diffusion of the pair of substitutional Mn and a vacancy on Si sites along the coincidence interface of tetragonal MoSi2(110) with Ti-terminated TiN(111), matched at 4:9 surface cells, rotated by 0.1°, TiN strained by 0.9% and 0.6% by PBEsol (remark: the same calculation in r2SCAN missed its lab check; an idealized interface) -> E_seg relative to the same defect in bulk MoSi2 (negative = bound) -1.55 eV
diffusion of the pair of substitutional P and a vacancy on Si sites along the (112)[1-10] symmetric tilt grain boundary in C11b MoSi2 by r2SCAN (remark: not checked against measurements) -> E_seg relative to the same defect in bulk MoSi2 (negative = bound) -1.89 eV
diffusion of the pair of substitutional Cl and a vacancy on Si sites along the coincidence interface of tetragonal MoSi2(110) with Ta-terminated WC-type TaN(0001), periodic interface cell with 4:9 surface cells, 0.1° between the lattices, TaN strain 2.8% × 2.5% by r2SCAN (remark: this method missed its lab check; an idealized interface) -> E_seg relative to the same defect in bulk MoSi2 (negative = bound) -2.22 eV